With a collision-limit estimate on CCSD(T)//PBE0-D3(BJ), we obtain for the gas-phase reaction [CuEt]2 → 2 CuEt (remark: not checked against measurements; the dimer is a loose pair) a log10 of an upper bound on the high-pressure rate constant in s⁻¹ at 200 °C of 2.5, a log10 of an upper bound on the high-pressure rate constant in s⁻¹ at 300 °C of 5.3 and a log10 of an upper bound on the high-pressure rate constant in s⁻¹ at 400 °C of 7.3.
With PBEsol ΔSCF on r2SCAN+rVV10 geometries, we obtain for a C atom (in CH3; bonded to 3 H, and to Si of the surface) of reacted CH2 (turned into CH3 (with H from the slab, on Si)) on H-terminated Si0.5Ge0.5(100)-(2×1) (one H per dimer atom) (coverage 0.82 per nm²) (remark: one random arrangement of the alloy; other products may be lower) a C 1s core-level binding energy (CLBE, from the surface's pre-adsorption vacuum level, aligned to one measured peak) of 288.78 eV.
With rev-vdW-DF2, we obtain for the elementary step CH3CH2C* + * → CH3CHC* + H* on tetragonal MoSi2(112) with Si termination (remark: not checked against measurements; the surface itself rearranges) a ΔEr (each adsorbed species calculated separately) of 0.12 eV.
Calculations on the Ruddlesden-Popper phase Sr3Ti2O7 ((001) film at +1% biaxial strain, space group I4/mmm, the ideal Ruddlesden-Popper cell's axes a ≤ b) with r2SCAN+rVV10 (remark: not checked against measurements; functionals disagree on whether it's polar) yield an ionic polarisation using formal charges of 0.0 μC cm⁻².
With ωB97M-V//ωB97X-D3(BJ), we obtain for the gas-phase dissociation Mg(vinyl)Cl⁻ → MgCl + C2H3⁻ (remark: not checked against measurements) a D(0 K) of 2.94 eV.
Calculations on a T-phase (P42/nmc) ZrO2 (112) film with 8 layers of metal ions and vacuum on both sides (indexed on a 3.6 × 3.6 × 5.2 Å cell, with 3 NH3 taken up on each face per 37 Å² cell) with r2SCAN+rVV10 (remark: not checked against measurements; it may have no barrier to the lower form; only metastable) yield an interlayer relaxation between cation layers 1 and 2 relative to the bulk (numbered from the surface, averaged over both faces) of -11.6 %, an interlayer relaxation between cation layers 2 and 3 relative to the bulk (numbered from the surface, averaged over both faces) of 6.0 %, an interlayer relaxation between cation layers 3 and 4 relative to the bulk (numbered from the surface, averaged over both faces) of -2.3 % and an interlayer relaxation between cation layers 4 and 5 relative to the bulk (numbered from the surface, averaged over both faces) of 1.6 %.
Calculations on Li adatom on free-standing DV-graphene with 4 rim C atoms exchanged for N (where it lands) with r2SCAN+rVV10 (remark: the spin state depends on the k-mesh) yield a Hirshfeld magnetic moment of Li of 0.01 Bohr magnetons and a total magnetisation of 0.99 Bohr magnetons.
Calculations on Cr (single atom) / free-standing pristine 1L 1H-TaS2 (where it lands, in a periodic sheet of 48 atoms) with rev-vdW-DF2 yield a vacuum level on the atom's side minus Fermi level of 5.60 eV.
With r2SCAN+rVV10, we obtain for Mo(C6H6)2 on amorphous Si2N2O with 1.7 NH2/nm², 3.4 OH/nm² and 3.4 NH/nm² (coverage 0.85 per nm², intact) (remark: one small patch, and a learned potential made the glass; the surface is metastable, as it has a lower form) a net charge of the adsorbed species by Bader partitioning of 0.03 e and a shift in the local vacuum level above the surface upon adsorption of -0.46 eV.
With ωB97M-V/SMD//B3LYP-D4 with no outer waters, we obtain for aqueous [Fe(C2O4)(H2O)4] (octahedral, quintet, ligand bound by 2 carboxyl O; ligand, in any protonation state: oxalate) a minimum Wiberg bond order between Fe and a carboxyl O of the ligand of 0.17, a WBI_max for Fe–O(carboxyl) of 0.22, a WBI_min(Fe–OH2) of 0.14 and a WBI_max(Fe–OH₂) of 0.15.
Calculations on an ordered monolayer of the carboxylic acid C9H18O2 (R-COOH → RCOO* + ½ H2, R = octyl) on clean copper (100) surface (3.94 molecules per nm², 1 per cell) with r2SCAN+rVV10 on rev-vdW-DF2 geometries (remark: not checked against measurements) yield a reaction energy per molecule relative to the uncoated surface and gas-phase molecules (negative = favorable) of -1.84 eV and a substrate work function before coating of 4.66 eV.
With r2SCAN+rVV10//rev-vdW-DF2, we obtain for the (210) surface of NiSi2 (Fm-3m) (outer planes as cut: Ni/Si2/Ni/Si2 at depths of 0.0/0.6/1.2/1.8 Å) (remark: not checked against measurements) a surface formation energy (at mid-range chemical potentials) of 1.79 J/m2.
Calculations on an oxygen–strontium divacancy in tetragonal SrTiO3 (charge +1, spin 1/2, on the O site with 4 Sr and 2 Ti at a mean 2.49 Å, about C1 symmetry, nucleus: Ti with 5 O at 1.76 to 1.93 Å, 1.93 Å from the atom with the most spin) with PBEsol on HSE06 geometries (remark: this charge is never the stable one; some of the distortion may be the host's own) yield a ⁴⁷Ti isotropic hyperfine coupling constant of 4.07 MHz, a dipolar hyperfine constant T for ⁴⁷Ti (A∥ = a_iso + 2T) of 0.10 MHz, a quadrupole coupling constant eQV_zz/h for titanium-47 of 51.5 MHz and a spin density integrated over the atom's Voronoi cell of -0.029 electrons.
With transition-state theory with Eckart tunneling on r2SCAN-D4//ωB97X-D3(BJ), we obtain for the abstraction RhCl(CO)2(g) + CH3(g) → Rh(CO)2(g) + CH3Cl(g) (remark: not checked against measurements; the pair may be trapped as a complex) a decadic logarithm of the reaction rate constant in cm³ per molecule per second at 100 °C in the high-pressure limit of -18.4, a decadic logarithm of the reaction rate constant in cm³ per molecule per second at 200 °C in the high-pressure limit of -16.9, a decadic logarithm of the reaction rate constant in cm³ per molecule per second at 300 °C in the high-pressure limit of -16.1 and a decadic logarithm of the reaction rate constant in cm³ per molecule per second at 400 °C in the high-pressure limit of -15.7.
With r2SCAN meta-GGA, we obtain for B trapped at a vacancy of Si in RuSi (Pm-3m) (B next to 4 Ru and 1 Si) a shortest boron-ruthenium distance of 2.13 angstrom, a shortest boron-silicon distance of 2.16 angstrom and a B–vacancy distance (vacancy on the nearest ideal Si site) of 0.87 angstrom.
Calculations on a surface Si atom (bonded to 3 O, and to O of the adsorbate; 3.3 Å below the adsorbate-free surface's top heavy atom) beside reacted Hf(OMe)4 (split into C3H9HfO3 (on O) and CH3O (on Si)) on amorphous SiO2 bearing 4.1 fluorine atoms per square nanometer (coverage 0.69 per nm²) with HSE06 ΔSCF on r2SCAN+rVV10 geometries (remark: its lab check passed, but had no case like this; one small patch, and a learned potential made the glass; the surface is metastable, as it has a lower form; other products may be lower) yield a Si 2p3/2 core-level binding energy (CLBE, from the surface's pre-adsorption vacuum level, aligned to one measured peak) of 109.28 eV and a silicon 2p3/2 core-electron binding energy shift (ΔCEBE) from the same level in the substrate of -0.29 eV.
With r2SCAN meta-GGA, we obtain for Ga on Al's site next to interstitial H in alpha-Al2O3 (R-3c) (charge -1) an Al Bader charge (one atom, 3.7 Å from the defect center) of 2.52 e and an O Bader charge (one atom, 4.2 Å from the defect center) of -1.68 e.
Calculations on SiH3F on the Si-terminated PtSi(011) surface (axes b < a < c) with r2SCAN+rVV10//rev-vdW-DF2 (remark: the same calculation in rev-vdW-DF2 missed its lab check) yield an E_ads (negative if bound) of -0.28 eV and a ΔE_form with HF, SiH4 and H2 gases as the energy reference of -1.43 eV.
With HSE06 on r2SCAN geometries, we obtain for an O atom (bonded to 1 In and 3 Zn; 3.70 Å from the defect) at interstitial H (charge +1; as a hydroxyl; nearest metals Zn at 2.5 Å, In at 2.7 Å, Zn at 2.8 Å, Ga at 3.0 Å and Zn at 3.0 Å) in amorphous In-Ga-Zn oxide (In:Ga:Zn = 1:3:2) (remark: such values missed their lab check; a learned potential made the glass) a C_Q(¹⁷O) of 2.53 MHz.
Calculations on tantalum replacing one host atom in the outermost plane of the molybdenum (100) surface with BEEF-vdW on rescaled rev-vdW-DF2 geometries (remark: the same calculation in rev-vdW-DF2 missed its lab check on pure metals) yield an E_sub (Ta replacing Mo, solid Ta and Mo as references) of -0.27 eV and a segregation energy ΔE_seg referenced to a like site 4.6 Å beneath the surface (negative values favour this site) of 0.07 eV.
Calculations on InAs (F-43m) with Si on 3.12% of the As sites (5.6×10²⁰ cm⁻³) (periodic array of neutral dopants, at the undoped r2SCAN+rVV10 lattice, no spin-orbit coupling) with TASK on r2SCAN geometries (remark: not checked against measurements) yield a Fermi velocity relative to that of the undoped band, corrected for supercell zone folding of 1.01, an unfolded spectral weight at the Fermi level of 90 %, a fraction of the band's weight on silicon at the Fermi surface of 4.9 % and a replaced-atom character of the undoped band at the Fermi surface of 2.3 %.
Calculations on a ruthenium interstitial in m-HfO2 (net spin 1 μB at charge +1 and 0 μB at charge 0) with DD-r2SCAN yield a configuration coordinate displacement ΔQ for the +1/0 transition of 2.70 amu^½ Å and a largest atomic displacement between the +1 and 0 charge states of 0.14 angstrom.
With PBE0-D3(BJ)//ωB97X-D3(BJ), we obtain for the post-reaction complex for the gas-phase ligand metathesis Ga(CH3)3 + BH3 → GaH(CH3)2 + BH2CH3 (singlet) (remark: not checked against measurements) an enthalpy relative to the separated reactants at 298 K of -158.8 kJ/mol.
Calculations on the gas-phase dissociation TeCl(NHMe) → Te(NHMe) + Cl with PBE0-D3(BJ)//ωB97X-D3(BJ) (remark: not checked against measurements) yield a BDE at 0 K of 2.78 eV.